First-principles data

PBE0 run on YAgTe2 (space group Pmm2, no. 25) finished: theoretical band gap = 1.20 eV